First-principles data

formula & space group & functional & result \\
\hline
Ni$_3$BAs & C2/m, #12 & r²SCAN & states at the Fermi level per eV per atom of its element (Ni 3d) 0.39; states at the Fermi level per eV per atom of its element (B 2p) 0.15; states at the Fermi level per eV per atom of its element (As 4s) 0.063; states at the Fermi level per eV per atom of its element (As 4p) 0.27 \\
YRuIn2 & Cmcm & r²SCAN & mean interband ε2 from 800 to 2500 nm 29 \\
Ba2CuO2Cl & R-3m & HSE & calculated band gap 3.89 eV \\
MnS2 & C2/m & HSE & calculated least direct gap 1.10 eV \\